Computed values

crystal  theory  remark  D(0 K) [eV]
gas-phase dissociation IrMe(CO)2⁺ → IrMe(CO)⁺ + CO  ωB97M-V//ωB97X-D3(BJ)  not checked against measurements  1.86